Calculated properties

[LDA on PBEsol geometries] tetragonal tungsten silicide in I4/mmm, No. 139, randomly distributed substitutional P on Si sites, 5.8 per 100 lattice sites, or 9% of the Si sites: density of states at the Fermi level = 0.18 states/(eV atom)
[r2SCAN+rVV10//PBE0-D3(BJ)] gas-phase reaction Al(CH2CHCH2)(C2H5)2 → Al(C2H5)2 + CH2CHCH2 (remark: not checked against measurements): 298 K enthalpy of reaction = 271.4 kJ/mol
[harmonic transition-state theory on optB88-vdW//rev-vdW-DF2] c-[C(CHCH2)CHCHCHCHCH]* + O* → c-[C(CHCH)CHCHCHCHCH]* + OH* on Mo(110) (remark: the same calculation in rev-vdW-DF2 missed its lab check on barriers): log10 k_fwd (s⁻¹ per site, unit coverages) at 200 °C = -1.0, log10 k_fwd (s⁻¹ per site, unit coverages) at 300 °C = 1.4, log10 k_fwd (s⁻¹ per site, unit coverages) at 400 °C = 3.2, log10 k_b (s⁻¹ per site, unit coverages) at 300 °C = 8.7
[RPBE//r2SCAN+rVV10] fluorine-terminated m-HfO2(-111) with a F surface density of 18.3 nm⁻², reaction Hf(HCOO)* + F* + HCOOH(g) → Hf(HCOO)2* + HF(g) at a top Hf atom (originally bonded to already come out onto the surface, 6.3 Å from its site, and has 6 F), in a rebuilt form of the surface, 1.31 nm² cell (remark: not checked against measurements; the surface has many rebuilt forms, and lower ones may exist; the surface is metastable, as it has a lower form): reaction energy for uptake of the ligand = 0.07 eV
[DFT (r2SCAN)] orthorhombic titanium disilicide in Fddd, No. 70, migration of the gallium interstitial, axes a < b < c (remark: not checked against measurements): migration barrier E_m (∥ [100]) = 0.51 eV, barrier to long-range 3D migration = 0.59 eV, E_sol of Ga at the highest saddle point (μ_Ga = E_bulk) = 3.22 eV, relative energy of the true interstitial configuration, referenced to the most stable configuration with the atom on a host site = 0.20 eV, migration barrier for purely interstitial diffusion, without occupying a host lattice site = 0.38 eV
[r2SCAN on r2SCAN+rVV10 geometries] TiN(111) with a mixed O/OH termination (O:OH = 2:1) filling all sites of the next N layer, reacted NF3 (split into F2N (on Ti) and F (on Ti)), coverage 1.08 per nm² (remark: an idealized termination; other products may be lower): work function after adsorption = 4.70 eV
[ωB97M-V/SMD//B3LYP-D4] the second transition state in the aqueous cleavage of the Si-N bond of Si(NHSiH3)(NH2)2-NH2 (a cluster model of silicon nitride) by HF, 3 further explicit waters, etchant at 1 mol/L, associative path; at this point: Si-N breaks: Si-N WBO (bond to leaving group) = 0.08, IAO net charge q(Si) of the central atom = 1.84 e, IAO partial charge of the leaving nitrogen atom = -0.86 e
[hybrid DFT (HSE06)] diamond cubic elemental silicon, As_Si–C_Si, in its lowest form at each charge (remark: the pair may not be bound): thermodynamic transition level ε(0/-1) relative to the valence band maximum at a hydrostatic volumetric strain of -1.5% = 0.888 eV, thermodynamic transition level ε(0/-1) relative to the valence band maximum at a hydrostatic volumetric strain of +1.5% = 0.895 eV, (0/-1) transition level above the valence band maximum under -2% biaxial (001) in-plane strain, for the lowest-energy orientation = 0.776 eV, (0/-1) transition level above the valence band maximum under +2% biaxial (001) in-plane strain, for the lowest-energy orientation = 0.717 eV, CTL (0/-1) from the valence band edge at -1% strain, [110] uniaxial loading, most favourable orientation = 0.797 eV, CTL (0/-1) from the valence band edge at +1% strain, [110] uniaxial loading, most favourable orientation = 0.833 eV
[DFT (r2SCAN)] amorphous indium gallium oxide with an atomic In:Ga ratio of 2:1, In atom (neighbours O at 2.08, 2.17, 2.20 and 2.21 Å; nearest metal In at 3.11 Å; 1.81 Å from the defect) with the most spin in its sphere at an O vacancy (charge +1; the missing O was bonded to 2 In and 2 Ga; nearest metals In at 1.8 Å, Ga at 2.0 Å, In at 2.3 Å, Ga at 2.8 Å and Ga at 3.4 Å) (remark: not checked against measurements; a learned potential made the glass; it may ionize in a larger cell; this method's Ga and In couplings were 30 to 70% too small in two measured radicals; the isotropic part lacks core polarization; this form is never the stable one in HSE06): isotropic ¹¹⁵In HFCC = 2816 MHz, weakest principal hyperfine coupling to the indium-115 nucleus = 2750 MHz, second-strongest principal hyperfine coupling to the indium-115 nucleus = 2752 MHz, ¹¹⁵In A-tensor principal value (largest by absolute value) = 2947 MHz
[DFT (r2SCAN)] molybdenum at the coincidence-lattice interface of rhodium (111) with the titanium-terminated (111) face of TiN, substituting on the most open Rh site, one solute atom per 1.00 nm², matched at 16:13 surface cells, rotated by 13.9°, TiN strained by -0.4% and -0.4% (remark: not checked against measurements; an idealized interface, with no sites tried inside the TiN): energy of the segregated solute minus that of the solute on a substitutional site in bulk Rh = 1.21 eV
[transition-state theory on RPBE//r2SCAN+rVV10] otherwise H-covered Ge(001)-2×1, reaction SbH3(g) → SbH2* + H* (dissociative adsorption) at the two atoms of one dimer (bare Ge and bare Ge), 2.56 nm² cell (remark: r2SCAN+rVV10 missed its lab check on barriers): log rate (base 10, s⁻¹ per free site) with the gas at 1 Torr as the initial state, at 300 °C = -0.5, log rate (base 10, s⁻¹ per free site) with the gas at 1 Torr as the initial state, at 400 °C = -0.1, log rate (base 10, s⁻¹ per free site) with the gas at 1 Torr as the initial state, at 500 °C = 0.2, log10(k/s⁻¹) from the adsorbed state at 300 °C = 8.6
[rev-vdW-DF2] SiHI2(ads) on CoSi2(111) with Si termination and a precoverage of 16.1 Si/nm², 1.12 nm² cell: shortest Si_ads–Si_surf distance = 2.36 Å, iodine–silicon bond length in the adsorbate = 2.47 Å, silicon–hydrogen bond length in the adsorbate = 1.49 Å